Calculated properties

Q: What does r²SCAN give for the point defect V_O^{0} in triclinic Mg2Zr5O12 (space group P1) (O-rich growth conditions)?
A: The formation energy is 6.43 eV.